First-principles data

[GGA-PBEsol] triclinic Pd-Cu-Ni compound PdCu4Ni2 [P-1, #2]: DOS near E_F (about ±0.2 eV) = 0.757 states/eV per atom, arithmetic mean of the Voigt and Reuss shear moduli = 67.50 GPa, Young's modulus (Voigt–Reuss–Hill average) = 181.1 GPa, Voigt-Reuss-Hill Poisson ratio ν_VRH = 0.342, longitudinal sound velocity v_l (polycrystalline) = 5.342 km/s, transverse sound velocity v_t of the polycrystalline aggregate = 2.619 km/s
[r²SCAN+SOC] monoclinic Sc6AsP2Sb3 [C2/m, #12], biaxially strained by -1% in the (010) plane: DOS near E_F (about ±0.4 eV) = 0.194 states/eV per atom
[r²SCAN+rVV10] Sc2CuAlO5 [P3m1], on the lattice of Sc2CuGaO5: ⟨d_NN⟩ = 2.012 Å, average distance from the Al site to its 3 nearest neighbors = 1.923 Å
[rVV10] monoclinic C4H6N6O3 [C2/c, #15] (remark: doubtful): hole eff. mass (directional harmonic avg.) = 4.383 mₑ
[r²SCAN] trigonal lithium ytterbium silver antimonide LiYbAg2Sb2 [P-3m1, #164]: unit-cell parameter a = 4.590 Å, unit cell dimension c = 7.302 Å, density = 7.970 g/cm³, ⟨d_NN⟩ = 2.867 Å, minimum first-shell distance around Li = 2.840 Å, distance from Li to its farthest first-shell neighbor = 2.840 Å
[r²SCAN] tetragonal palladium germanide Pd2Ge [I4/mmm, #139]: longitudinal sound velocity v_l (polycrystalline) = 4.582 km/s, transverse sound velocity v_t of the polycrystalline aggregate = 1.940 km/s, Debye temperature (elastic) = 256.6 K
[r²SCAN] trigonal Mn-Pt-Co compound Mn2Pt5Co [P3m1, #156], +3% (0001) biaxial strain, out-of-plane dimension fixed: DOS near E_F (about ±0.2 eV) = 0.690 states/eV per atom, spin polarisation near the Fermi level = 0.13 %, max. atomic spin moment m_s = 4.050 μ_B
[LDA] tetragonal strontium copper palladium phosphide Sr2CuPd3P4 [P-4m2, #115], biaxially strained by +3% in the (001) plane (remark: doubtful): DOS near E_F (about ±0.2 eV) = 0.416 states/eV per atom